{"formula": "GeSb2SeTe3", "case": "sheet, +4% biaxial strain in its plane", "xc": "PBEsol", "remark": "without LO-TO splitting", "ω_max(Γ) [cm^-1]": 169}
{"formula": "IrO2", "sg": "P42/mnm", "case": "-3% uniaxial strain along [110], other dimensions held", "xc": "r2SCAN", "remark": "without LO-TO splitting", "ω_max(Γ) [cm^-1]": 837, "experimental value": "unstrained IrO2 (rutile, P42/mnm): highest zone-centre phonon = 752 cm⁻¹ (A1g, highest of Raman-active modes only, Raman scattering)"}